DFT results

formula & symmetry & functional & remark & net magnetic moment [μB/atom] \\
\hline
RaIn2Te4 & I422, tetragonal & r2SCAN+rVV10 & - & 0.00 \\
P2TeO7 & Cc, monoclinic & DFT-r2SCAN & - & 0.00 \\
Ni2CoSi & F-43m & DFT-r2SCAN & - & 0.49 \\
RbTiF4 & P4/mmm, tetragonal & r2SCAN+U & - & 0.00 \\
OH2I2Cl & C2, monoclinic & r2SCAN+D4 & - & 0.00 \\
KBaBi2O6 & Fm-3m, cubic & DFT-r2SCAN & - & 0.00 \\
Ru3Rh5 & Cmmm, orthorhombic & DFT-PBE & - & 0.00 \\
Zr2TiTe3 & P63/mmc & DFT-r2SCAN & - & 0.00 \\
SrGe3Br5 & P-3m1 & r2SCAN+rVV10 & - & 0.00 \\
KCuMn3S4 & Cmme, orthorhombic & DFT-r2SCAN & - & 0.00 \\
In2ZrF6 & P-3m1 & DFT-r2SCAN & - & 0.00 \\
Th3Ni2CuIn3 & P-62m, hexagonal & DFT-r2SCAN & - & 0.00 \\
Ca4VO5 & R-3m, rhombohedral & r2SCAN+U & - & 0.00 \\
V3As4O15 & P1, triclinic & r2SCAN+U & the magnetic order is undecided & 0.05 \\
K2LiAlP2 & P-4m2, tetragonal & HSEsol & - & 0.00 \\
phenakite-type LiAlGeO4 & - & DFT-r2SCAN & - & 0.00 \\
TaW3Si8 & P4/mmm & DFT-r2SCAN & - & 0.00 \\
BaLu2S4 & Cmcm & r2SCAN+rVV10 & - & 0.00 \\
LaNiO2 & P4/mmm, tetragonal & DFT-r2SCAN & - & 0.00 \\
scheelite-type PbMoO4 & - & DFT-PBE & - & 0.00 \\
KLaHf2O6 & I-42m & DFT-r2SCAN & - & 0.00 \\
Ti5P3H & P63/mcm, hexagonal & DFT-r2SCAN & - & 0.19 \\
Ce2In4SnBi & I4/mmm & DFT-r2SCAN & - & 0.00 \\
CaAl2ThO6 & Pmc21, orthorhombic & DFT-HSE06 & - & 0.00 \\
La2Co3I & P-3m1, trigonal & DFT-r2SCAN & the magnetic order is undecided & 0.00 \\
K2CuSb & Cmcm & DFT-HSE06 & - & 0.00 \\
CuSiO3 & Pmma & r2SCAN+D4 & - & 0.00 \\
Ba4CrCoAs4 & P-1, triclinic & DFT-r2SCAN & - & 0.00 \\
α-SrCN2 & - & DFT-r2SCAN & - & 0.00 \\
RaBa3Ta2O9 & P3, trigonal & DFT-r2SCAN & - & 0.00 \\
CoFe2SiN4 & Pmn21 & DFT-r2SCAN & - & 0.00 \\
C5H4Se3 & Cmc21, orthorhombic & r2SCAN+D4 & - & 0.00 \\